Computed values

1. dissociative attachment process e + TiFCl → Cl + TiF⁻ in the gas phase: PBE0-D3(BJ)//ωB97X-D3(BJ) (remark: not checked against measurements) thermochemical threshold Eth(0 K) 4.08 eV
2. fcc caesium, at the r2SCAN equilibrium geometry: r2SCAN resistivity–mean free path product, constant-λ approximation 31.6 ×10⁻¹⁶ Ω m²
3. clean NiSi(010) (Pnma setting, b the shortest axis), Cl atom (bonded to Ti, and to Ni of the surface) of intact adsorbed TiCl4, surface concentration Γ = 0.89 nm⁻²: r²SCAN ΔSCF on r²SCAN+rVV10 geometries (remark: its lab check passed, but had no case like this; the thin slab distorts; the surface is metastable, as it has a lower form; may be in another magnetic state; at best metastable, as a reacted form is lower) Cl 2p3/2 XPS peak position on a Fermi-referenced binding-energy scale calibrated with one measured line 198.30 eV
4. surface reaction CH₂CCCH₂CHC* + O* ⟶ CH₂CCCHCHC* + OH* on the Ir(211) slab: optB88-vdW//rev-vdW-DF2 (remark: the same calculation in rev-vdW-DF2 missed its lab check) reaction barrier referenced to the separately adsorbed reactants 1.29 eV
5. MoBr₄ + BH₃ → MoHBr₃ + BH₂Br (gas-phase ligand exchange): collision-limit rate theory on ωB97M-V//ωB97X-D3(BJ) (remark: not checked against measurements; no saddle was found, and the real rate may be far lower) upper-bound log₁₀[k∞(100 °C)/(cm³ molec⁻¹ s⁻¹)] -10.8, upper-bound log₁₀[k∞(200 °C)/(cm³ molec⁻¹ s⁻¹)] -10.1, upper-bound log₁₀[k∞(300 °C)/(cm³ molec⁻¹ s⁻¹)] -9.7, upper-bound log₁₀[k∞(400 °C)/(cm³ molec⁻¹ s⁻¹)] -9.4
6. amorphous InGaO_x (In/Ga = 1/5), O atom (bonded to 3 Ga; 3.28 Å from the defect) at interstitial H (charge -1; as a hydroxyl; nearest metals Ga at 2.6 Å, Ga at 2.6 Å, Ga at 2.7 Å, Ga at 2.8 Å and Ga at 2.8 Å): LAK on r²SCAN geometries (remark: such values missed their lab check; a learned potential made the glass; metals trap two of the electrons, and in HSE06 such forms are almost never as stable as charge +1; includes a lasting rearrangement of the glass) ¹⁷O quadrupolar coupling constant C_Q 4.08 MHz
7. the gas-phase ion-pair formation e⁻ + Zr(vinyl)Cl3 → Zr(vinyl)Cl2⁺ + Cl⁻ + e⁻: CCSD(T)//ωB97X-D3(BJ) (remark: not checked against measurements) thermochemical threshold Eth(0 K) 8.44 eV
8. a-Al₂O₃/a-In₃GaZn₂O₈ interface with a nearby oxygen vacancy, 5.2 Å deep in a-Al₂O₃ from interface 2, bonded to 3 Al, for EF at the valence band edge of a-In₃GaZn₂O₈ and O₂ molecules as the reservoir: HSE06 (remark: one site in one model; not checked against measurements) formation energy, charge state +1 3.86 eV, formation energy, charge state 0 6.67 eV
9. Si(100)-(2×1) with the dangling bond of every dimer atom saturated by one H, Si atom (in Cl2Si; bonded to 2 Cl, and to 2 Si of the surface) of reacted SiCl2 (inserted into a surface Si-Si bond), surface concentration Γ = 0.85 nm⁻²: r²SCAN on r²SCAN+rVV10 geometries (remark: other products may be lower) Bader atomic charge q(Si) in the electronic ground state 0.97 e, final-state Bader charge of Si, including the core-hole charge 0.27 e, core-hole-induced increase in the adsorbate's Bader electron count (overestimates CT) 1.09
10. excess nitrogen atom in a-TiSi, averaged over cells: r²SCAN on a learned potential's geometries (remark: a learned potential made the glass) mean hop length along the easiest endless path 1.2 Å
11. gaseous TaF5(thf), name: pentafluoro(tetrahydrofuran)tantalum: ωB97X-D3(BJ) ZPE 3.582 eV
12. InGaZnO4 (P2/m), Ga on Zn's site next to interstitial O, Ga and Zn ordered in rows, charge 0, spin 1/2, about C1 symmetry, nucleus: O with 2 Ga at 1.82 to 1.88 Å and 1 Zn at 2.05 Å, 2.42 Å from the atom with the most spin: DD-PBE0 on HSE06 geometries (remark: this charge is never the stable one) ¹⁷O Fermi contact term -23.5 MHz, b(¹⁷O) in A∥ = a + 2b -5.70 MHz, ¹⁷O quadrupolar coupling constant CQ 4.14 MHz, integrated spin magnetization in the atom's Voronoi volume 0.032 electrons
13. the reaction NiCp2(g) + 4 SiH3Cl(g) → NiSi2(s) + 2 CpH(g) + 2 SiCl2(g) + 5 H2(g): rev-vdW-DF2 (remark: this method missed its lab check, putting depositions too far uphill) ZPE-uncorrected reaction energy (electronic energies only) 0.28 eV, Gibbs free energy of reaction at 200 °C and 1 bar partial pressure of each gas -2.15 eV, Gibbs free energy of reaction at 300 °C and 1 bar partial pressure of each gas -2.62 eV, Gibbs free energy of reaction at 400 °C and 1 bar partial pressure of each gas -3.09 eV
14. ruthenium monoaluminide (RuAl) (Pm-3m), substitutional Si impurity at the Al site (SiAl): RPBE (remark: not checked against measurements) formation energy relative to the most stable Si site in the extreme Ru-rich limit, where a native defect has zero formation energy 0.00 eV, formation energy relative to the most stable Si site in the extreme Al-rich limit, where a native defect has zero formation energy 0.00 eV, ΔEf relative to the most stable Si site (midpoint chemical potentials) 0.00 eV
15. Al adatom on Al/Cu-terminated θ-CuAl2(101), surface atoms displaced to the lowest-energy structure found in the as-cut cell: r2SCAN (remark: not checked against measurements; this form of the face wouldn't be stable in equilibrium; the path runs obliquely to this direction) hTST prefactor for jumps in the [-1-11] direction 75 THz, absolute value of the imaginary vibrational frequency at the transition state, along [-1-11] 1.8 THz
16. SiBr₃I adsorbate on Mo₃Si(110), Si-terminated: rev-vdW-DF2 change in zero-point vibrational energy (ZPVE) upon adsorption 0.01 eV, sum of net atomic Bader charges over the adsorbate -0.08 e, adsorption-induced work function shift Δφ for a surface area of 1.35 nm² per adsorbate -0.33 eV, maximum harmonic vibrational wavenumber of the adsorbate 443 cm^-1
17. sinoite (disilicon dinitride oxide), missing N atom (VN), total magnetization (μB): 1 for q = 0, 0 for q = -1: HISS + one-dimensional multiphonon theory with HSE06 coupling (remark: the same atoms are lower as another defect; such values missed their lab check badly, and real capture can be far faster) direct MPE electron capture cross section at 300 K (initial charge 0) 1.8e-20 cm²
18. reaction H2* + F* → HF* + H* on Si-terminated C54-TiSi2(111): rev-vdW-DF2 (remark: this method missed its lab check; DFT didn't follow the whole path) reaction barrier referenced to the separately adsorbed reactants 1.11 eV
19. amorphous SiO2 with 4.1 OH per nm², reaction [C2H2N3]* + Hf(NMe2)4 → NMe2* + [C2H2N3]Hf(NMe2)3 (Hf(NMe2)4 = tetrakis(dimethylamido)hafnium) at a full inhibitor layer of 1,2,4-triazole (bound by triazole + OH* → C2H2N3* + H2O; 3.4 per nm²), 1.45 nm² cell: optB88-vdW//r²SCAN+rVV10 (remark: not checked against measurements; from a constrained structure, not a true saddle; one patch of a glass that a learned potential made; the slab has a lower form) ETS relative to the separated reactants -0.45 eV, activation energy from the adsorbed state 0.82 eV
20. O-site N in amorphous Ga-Zn mixed oxide ([Ga]:[Zn] = 2:1), charge 0, with N bonded to Ga at 1.88 Å, Zn at 1.98 Å, Ga at 2.01 Å: r2SCAN (remark: a learned potential made the glass) Bader partial charge on that nitrogen -1.17 e
21. cassiterite (tin(IV) oxide), substitutional Y impurity at the Sn site (YSn): HSE06 shortest Y–O separation, defect charge +1 2.09 angstrom, displacement of Y from the lattice site in charge state +1 0.42 angstrom, shortest Y–O separation, defect charge 0 2.12 angstrom, displacement of Y from the lattice site in charge state 0 0.17 angstrom, shortest Y–O separation, defect charge -1 2.18 angstrom, displacement of Y from the lattice site in charge state -1 0.00 angstrom
22. amorphous form of In₂O₃, In atom (bonded to 5 O and 1 H; to 6 O without the defect; 1.91 Å from the defect) at an O vacancy holding one H (charge +1; as H on metal; the missing O was bonded to 3 In; nearest metals In at 1.9 Å, In at 2.0 Å, In at 2.9 Å, In at 3.6 Å and In at 3.7 Å): r2SCAN (remark: not checked against measurements; a learned potential made the glass; without the cell's charged background, about 0.2 eV higher per unit of positive charge; with the core hole its sign may differ) initial-state indium 1s core-electron binding energy minus its mean value in the film without defects 0.58 eV, In 1s binding energy shift in the initial-state approximation, relative to the same atom without the defect 0.57 eV
23. amorphous HfO₂ with 6.7 F/nm², reaction HfI2* + 2 F* → Hf vacancy + HfF2I2(g) at a top Hf atom (originally bonded to 5 F and 1 O), cell area 1.19 nm²: HSE06-D3(BJ)//r²SCAN+rVV10 (remark: not checked against measurements; a state may be metastable; one patch of a glass that a learned potential made; the surface is metastable, as it has a lower form) desorption energy (E_des) of the etch product 4.22 eV
24. rutile germanium(IV) oxide (P4₂/mnm), vacancy-H pair (v_Ge–Hᵢ), lowest-energy configuration for each charge state: HSE06 (remark: not checked against measurements) lowest principal value of the defect elastic dipole, q = -3, Fermi energy at the valence-band maximum (expansion positive) 4.5 eV, middle of the three eigenvalues of the elastic dipole P, charge state q = -3, Fermi level pinned at the VBM, P > 0 for expansion 12.4 eV, elastic dipole tensor, max. principal value (q = -3, EF at VBM, > 0 for expansion) 14.7 eV